First-principles data

Crystal, Case, Functional, Remark, Result
"bare, unpassivated (0001) surface of the α polymorph of Al2O3", "surface Al atom (bonded to 5 O; 0.7 Å below the adsorbate-free surface's top heavy atom) beside reacted InMe3 (split into CH3In (on O) and 2 × CH3 (on Al)), surface coverage 0.73 nm⁻²", HSE06 ΔSCF on r²SCAN+rVV10 geometries, "its lab check passed, but had no case like this; its calibration, in a metal, may not carry over; other products may be lower", "core-level Al 2p3/2 binding energy (from the vacuum level of the adsorbate-free surface, calibrated to one measured line) 78.45 eV"
bare RuAl(110) surface, "surface Al atom (bonded to 6 Ru and Al, and to O of the adsorbate; 0.1 Å above the adsorbate-free surface's top heavy atom) beside reacted NO (split into N (on Al and Ru) and O (on Al and Ru)), surface coverage 1.00 nm⁻²", PBEsol ΔSCF on r²SCAN+rVV10 geometries, "its lab check passed, but had no case like this; its calibration, in a metal, may not carry over; other products may be lower", "core-level Al 2p3/2 binding energy (from the Fermi level, calibrated to one measured line) 72.14 eV"